DFT results

At the HSE06 level, F on O's site in SrV2O6 (C2/m) (site 4i at 0.32 0 0.85) (remark: The perfect crystal gains by a distortion that a defect or a carrier set off in another calculation, so it is probably unstable at 0 K, and these numbers are for the undistorted form) shows a (0/+1) thermodynamic transition level above the valence band edge of 2.05 eV and a (0/+1) thermodynamic transition level below the conduction band edge of 1.95 eV.
According to r2SCAN+rVV10 with HSE06 band edges, Mg vacancy in Mg4SnSe6 (Cc) (site 4a at 0.15 0.38 0.48, in the growth that favours it most) (remark: further charges may be stable) has a formation energy E$_f$ of the defect with charge +3 for a Fermi level at the top of the valence band of 0.38 eV, a formation energy E$_f$ of the defect with charge +2 for a Fermi level at the top of the valence band of 0.23 eV, a formation energy E$_f$ of the defect with charge +1 for a Fermi level at the top of the valence band of 0.87 eV, a formation energy E$_f$ of the defect with charge 0 for a Fermi level at the top of the valence band of 1.65 eV, a formation energy E$_f$ of the defect with charge -1 for a Fermi level at the top of the valence band of 2.42 eV and a formation energy E$_f$ of the defect with charge -2 for a Fermi level at the top of the valence band of 3.85 eV.